Simulation summary

Calculations on Nb_Mo with an adjacent Te vacancy in freestanding single-layer 2H-MoTe2 with rev-vdW-DF2 (remark: not checked against measurements) yield a formation energy when neutral (from bcc Nb, bcc Mo and solid Te) of 1.88 eV.

With LAK on r2SCAN geometries, we obtain for an O atom (bonded to 2 In and 1 Zn; 2.91 Å from the defect) at an O vacancy holding two H (charge +2; as one H on metal and a hydroxyl; the missing O was bonded to 3 In and 1 Zn; nearest metals In at 2.0 Å, In at 2.3 Å, In at 2.4 Å, Zn at 2.4 Å and Zn at 3.0 Å) in glassy InGaZnO4 (remark: such values missed their lab check; a learned potential made the glass) an oxygen-17 quadrupolar coupling C_Q of 4.73 MHz.

Calculations on a pair made of an O vacancy and N replacing O (VO–NO) in C-type Sc2O3 (charge -1, atom: Sc with 1 N at 2.10 Å and 4 O at 2.12 to 2.20 Å, 2.1 Å from the defect) with r²SCAN (remark: leaves out electrons in basins with no nucleus) yield a ground-state Bader charge of Sc of 1.84 e and a Bader charge difference Δq of Sc (defective minus pristine crystal) of -0.23 e.

Calculations on interstitial Al diffusion in anatase TiO2 (path: the lowest for long-range travel, charge +3) with GGA-PBEsol (remark: not checked against measurements) yield a migration energy of 0.97 eV, an activation volume for migration (positive when the barrier increases with pressure) of -0.6 Å3, a rate of change of the diffusion barrier with equibiaxial tensile strain in the (001) plane of -23 meV/%, a minimum strain derivative of the migration barrier over orientations, uniaxial stress along [100] (tensile strain positive) of -62 meV/% and a largest (most positive) strain coefficient of the migration energy among orientations, under uniaxial tension along [100] of 43 meV/%.

With ωB97M-V//ωB97X-D3(BJ), we obtain for the gas-phase ion-pair formation e⁻ + LaCp2 → LaCp⁺ + Cp⁻ + e⁻ (remark: not checked against measurements) a thermodynamic threshold (T = 0 K) of 7.23 eV.

With DD-r2SCAN, we obtain for Cu replacing In (CuIn) in c-In2O3 (most favourable atomic arrangement for each defect charge) (remark: the supercell may bias an open shell's anisotropy; not checked against measurements) a lowest principal value of the defect elastic dipole, q = -1, Fermi energy at the valence-band maximum (expansion positive) of -6.9 eV, an intermediate principal double-force moment of the defect (elastic dipole, positive = expansive), charge -1, Fermi level at the top of the valence band of -2.8 eV and a highest principal component of the elastic dipole tensor, P_max (charge state -1, Fermi level at the valence band maximum, positive for expansion of the host) of -0.7 eV.

Calculations on wurtzite GaN with Sc on 50% of the cation sites, with the dopants filling adjacent basal planes in turn (stress-free, Ga24Sc24N48 cell) with r2SCAN+rVV10 yield a calculated density of 4.630 g/cm³, an effective polar phonon frequency normal to the c axis of 531 cm-1 and an ω_eff,∥ of the polar phonons (∥ c) of 492 cm-1.

Calculations on a Zn atom (bonded to 4 O; 2.94 Å from the defect) at interstitial H (charge +1; as a hydroxyl; nearest metals Zn at 2.5 Å, Zn at 2.6 Å, In at 2.8 Å, Zn at 2.8 Å and Zn at 2.9 Å) in amorphous 1:1:2 indium-gallium-zinc oxide with r²SCAN (remark: not checked against measurements; a learned potential made the glass; without the cell's charged background, about 0.2 eV higher per unit of positive charge; with the core hole its sign may differ) yield an initial-state Zn 1s core-level shift (CLS) from the mean Zn binding energy in the defect-free film of -0.14 eV and an initial-state Zn 1s core-level shift (CLS) from the same atom's binding energy in the pristine structure of 0.07 eV.

With LAK on r2SCAN geometries, we obtain for SnO2:H (P42/mnm, 3.12% of the O sublattice, [H] = 1.7×10²¹ cm⁻³) (non-SOC calculation, ordered array of neutral impurities, host at its undoped r2SCAN lattice constants) (remark: not checked against measurements) a n/N_D of 1.

Calculations on the reaction CH3N(CH)CH2* + O* → CH3N(CH)CH* + OH* on the Mo(110) surface with harmonic transition-state theory on RPBE//rev-vdW-DF2 yield a log10 of the forward rate coefficient in s⁻¹ per surface site at 200 °C, for unit coverages of the reactants of -1.4, a log10 of the forward rate coefficient in s⁻¹ per surface site at 300 °C, for unit coverages of the reactants of 1.1, a log10 of the forward rate coefficient in s⁻¹ per surface site at 400 °C, for unit coverages of the reactants of 2.9 and a lg(k_rev/s⁻¹) at 300 °C, site-normalised, unit coverages of 7.6.

Calculations on Au replacing Al (AuAl) in alpha-Al2O3 (most favourable atomic arrangement for each defect charge) with HSE06 (remark: the supercell may bias an open shell's anisotropy; not checked against measurements) yield an ε(-1/-2) − E_VBM at ΔV/V = -1.5% (hydrostatic) of 4.200 eV, an ε(-1/-2) − E_VBM at ΔV/V = +1.5% (hydrostatic) of 4.058 eV, a thermodynamic transition level ε(-1/-2) relative to the valence band maximum under -2% biaxial strain in the (001) plane of 4.294 eV, a thermodynamic transition level ε(-1/-2) relative to the valence band maximum under +2% biaxial strain in the (001) plane of 3.765 eV, an ε(-1/-2) − E_VBM for the lowest-energy orientation under [100] uniaxial stress at -1% strain of 4.186 eV and an ε(-1/-2) − E_VBM for the lowest-energy orientation under [100] uniaxial stress at +1% strain of 4.096 eV.

Calculations on Si-doped polar orthorhombic ZrO2 (Pca2₁) with Si on 6.25% of cation sites (ε_biax = -2%, (001) film, one Zr30Si2O64 SQS, monodomain, axes: 1 long, 3 along P (P = 0 in fluorite)) with GGA-PBEsol (remark: not checked against measurements) yield a C11 of 364 GPa, a C22 of 372 GPa, a C33 of 400 GPa, a C23 of 147 GPa, a C13 of 121 GPa and a C12 of 164 GPa.

With r²SCAN, we obtain for an O atom (of a hydroxyl; neighbours In at 2.13 Å (which has 5 O), In at 2.21 Å (5 O), In at 2.47 Å (6 O); H at 1.006 Å; 1.01 Å from the defect) at an O vacancy holding two H (charge +2; as one H on metal and a hydroxyl; the missing O was bonded to 3 In; nearest metals In at 2.0 Å, In at 2.3 Å, In at 2.6 Å, In at 2.9 Å and In at 3.3 Å) in amorphous 5:1:6 indium-gallium-zinc oxide (remark: not checked against measurements; a learned potential made the glass; without the cell's charged background, about 0.2 eV higher per unit of positive charge; with the core hole its sign may differ) an initial-state O 1s core-level shift (CLS) from the mean O binding energy in the defect-free film of 1.14 eV and an initial-state O 1s core-level shift (CLS) from the same atom's binding energy in the pristine structure of 1.43 eV.

With ωB97M-V//ωB97X-D3(BJ), we obtain for the formation of the SeO2⁺/Br⁻ ion pair in electron collisions with free SeO2Br molecules (remark: not checked against measurements) a thermodynamic threshold (T = 0 K) of 8.41 eV.

With r²SCAN, we obtain for Ca interstitial in a-Si3N4 (defect charge 0, energetically preferred site of each cell, arithmetic mean over cells) (remark: this method missed its lab check; a learned potential made the glass; the guest binds to a flaw of the glass in some cells) a first-neighbour distance of the Ca atom of 2.30 Å.

Calculations on an isolated pair of neutral Hg and Pb atoms (lowest electronic state found, relative to the separate atoms) with scalar-relativistic Hartree-Fock (remark: not checked against measurements) yield an interaction energy ΔE_int at 1 Å of 421.5 eV and an interaction energy ΔE_int at 1.1 Å of 273.8 eV.